DFT (PBEsol) gives Si diffusion along the Σ3 (112)[1-10] symmetric tilt grain boundary in fcc Cu (remark: the same calculation in r2SCAN missed its lab check) a segregation energy, E_seg, with respect to the most stable bulk site in Cu (negative for attraction) of -0.15 eV.